First-principles data

With r2SCAN+rVV10, we obtain for the reaction Ge-S + HF → Ge-F + H-S of one molecule with one Ge-S bond in amorphous phase of GeS₂ (initial state with the molecule next to one 2.35 Å bond chosen for a low-lying TS, where the attacked Ge has 2 S neighbors and the leaving S has 2 Ge, at 83° to that bond) (remark: a learned potential made the glass) a leaving-group distance d(Ge–S_lg) at the attacked Ge of 2.33 angstrom, a d(Ge–F) between the attacked atom and the F from the molecule of 3.50 angstrom, a distance between the F of the molecule and the transferred H of 0.97 angstrom and a r(leaving S···transferred H) of 3.41 angstrom.